Simulation summary

Cu₂TlInSe₄ in I4̄ | DFT-PBEsol | calculated band gap 0.00 eV
HfTa3Si4 in Pmma | DFT-PBE | calculated band gap 0.00 eV
SnS in Cmcm, on the lattice of SnSe | DFT (LDA) | calculated band gap 0.71 eV [experiment: unstrained SnS (orthorhombic distorted rocksalt): band gap 1.1 eV]
NbW2CN2 in P-6m2, +1.2% uniaxial strain along [0001] | DFT (LDA) | calculated band gap 0.00 eV